| crystal | symmetry | system | functional | remark | surface formation energy [J/m²] |
|---|---|---|---|---|---|
| La5AgZn4(110) slab | P4/mmm, no. 123 | 5.3 Å film | PET-OMat-S (machine-learned potential) | doubtful: the cells may differ in a second way, such as a distortion that only some of them made, so their differences needn't come from the stated change | 0.68 |
| RhNi3Al4(110) slab | P4/mmm, no. 123 | 6.1 Å film | PBEsol | - | 1.86 |
| CaAg2Ga2(100) slab | P4/nmm, no. 129 | 6.4 Å film | GAM | doubtful: it includes the strain energy of another functional's geometry | 0.60 |
| RbBiF6(11-20) slab | R-3, no. 148 | 15.7 Å film | SevenNet-l3i5 (machine-learned potential) | - | 0.05 |
| GdPdBi | F-43m | (110) surface, 4.7 Å film | MACE-MPA-0 (machine-learned potential) | - | 0.93 |
| BaCuZn2 | R-3m | (11-20) surface, 4.3 Å film | SOGGA | doubtful: it includes the strain energy of another functional's geometry | 0.88 |
| Fe4Pd4Ni(001) slab | I4/mmm, no. 139 | 5.4 Å film | EAM (force field) | - | 1.72 |
| Nb5SiAs2(101) slab | I4/mcm, no. 140 | 11.4 Å film | PET-MAD-S 1.6 (machine-learned potential) | - | 1.89 |
| EuCdSn(10-10) slab | P63mc, no. 186 | 12.7 Å film | PBEsol | - | 1.11 |
| CrAl3(0001) slab | P63/mmc, no. 194 | 6.8 Å film | HSE06 | doubtful: it includes the strain energy of another functional's geometry | 0.98 |
| La2CoPtGe4 | Amm2 | (010) surface, 6.4 Å film | r2SCAN | - | 1.36 |
| Fe3Ge(111) slab | Pm-3m, no. 221 | 6.2 Å film | PET-OMat-S (machine-learned potential) | - | 1.61 |